Computed values

compound & space group & theory & remark & result \\
\hline
film of hexagonal Re(10$\bar{1}$0) on trigonal Ti$_{6}$O(10$\bar{1}$0) & - & r2SCAN+rVV10 & - & work of separation 5.03 J/m2; smallest cross-interface atomic separation 2.42 angstrom; contact potential V$_{c}$ 1.60 eV \\
Fm-3m CaSe(100) on P-3m1 CaMg2As2(10-11), fit 2 & - & r2SCAN+rVV10 with HSE06 band edges & - & valence-band offset (film minus the substrate) -1.15 eV; conduction-band offset (film minus the substrate) -0.150 eV \\
film of cubic ZnS(100) on orthorhombic Ta$_{3}$N$_{5}$(110) & - & r2SCAN+rVV10 & - & work of separation 1.03 J/m2; smallest cross-interface atomic separation 1.97 angstrom; interface dipole Δ 0.590 eV \\
film of orthorhombic PdSe$_{2}$(001) on hexagonal LaBr$_{3}$(10$\bar{1}$1) & - & r2SCAN+rVV10 & - & work of separation 0.236 J/m2; smallest cross-interface atomic separation 3.27 angstrom; interface dipole Δ -0.202 eV \\
RaGeS$_{3}$ & P2$_{1}$/c, monoclinic & r2SCAN+rVV10 & - & G-modulus 14 GPa; Young's modulus (Y) 35 GPa \\
cubic ZnS(111)B on a trigonal Er$_{2}$O$_{2}$Se(0001) substrate, coincidence cell 2 & - & r2SCAN+rVV10 with HSE06 band edges & 4f levels left out & valence-band offset (film minus the substrate) -1.56 eV; conduction-band offset (film minus the substrate) -1.13 eV \\
film of orthorhombic Ir$_{3}$Si$_{4}$(100) on trigonal Zr$_{5}$Te$_{6}$(10$\bar{1}$0) & - & r2SCAN+rVV10 & - & work of separation 1.93 J/m2; smallest cross-interface atomic separation 2.47 angstrom; contact potential V$_{c}$ 0.539 eV \\
Fm-3m Ag(100) on P-3m1 SrZn2P2(10-11), fit 2 & - & r2SCAN+rVV10 & - & smallest cross-interface atomic separation 2.58 angstrom; interface dipole Δ 1.01 eV \\
P21/c La2SiO5(100) on Fm-3m NaH(100) & - & r2SCAN+rVV10 & - & work of separation 0.603 J/m2; smallest cross-interface atomic separation 2.25 angstrom; interface dipole Δ -0.666 eV \\
film of trigonal BaMg$_{2}$Sb$_{2}$(0001) on SiO$_{2}$(101) (P4$_{1}$2$_{1}$2) & - & r2SCAN+rVV10 & - & smallest cross-interface atomic separation 1.96 angstrom; interface dipole Δ -2.50 eV \\
tetragonal Ca$_{4}$As$_{2}$O(103) on a cubic AlAs(110) substrate & - & r2SCAN+rVV10 with HSE06 band edges & - & valence-band offset (film minus the substrate) 0.399 eV; conduction-band offset (film minus the substrate) 0.278 eV \\
hexagonal MoSe$_{2}$(0001) on a hexagonal perovskite Ba$_{5}$Nb$_{4}$O$_{15}$(0001) substrate & - & r2SCAN+rVV10 with HSE06 band edges & - & valence-band offset (film minus the substrate) 0.866 eV; conduction-band offset (film minus the substrate) -1.83 eV \\